First-principles data

Within r²SCAN + Landauer transport, O at the bcc W Σ19(116)[1-10] STGB (interstitial solute, 3.23×10¹⁴ atoms/cm²) (remark: this method missed its lab check on pure metals' clean boundaries; the functionals differ widely on the added resistance; may not be converged) is found to have a segregation-induced change in GB specific resistance of 0.010 fΩ m², a Sharvin-corrected specific resistance of 1.31 fΩ m², a mean reflection coefficient for electrons of 53.4 % and an areal Landauer conductance of 0.4086 ×10¹⁵ S/m².
the Ru-decorated Σ5(001) twist GB in fcc-Ir (substitutional at Ir site, 1.35 solute atoms/nm²) was studied in PBEsol + SOC + Landauer transport (remark: the same calculation in r2SCAN missed its lab check on pure metals' clean boundaries; may not be converged), where its segregation-induced change in GB specific resistance equals 0.010 fΩ m², its Sharvin-corrected specific resistance equals 0.622 fΩ m², its mean reflection coefficient for electrons equals 54.5 % and its areal Landauer conductance equals 0.8755 ×10¹⁵ S/m².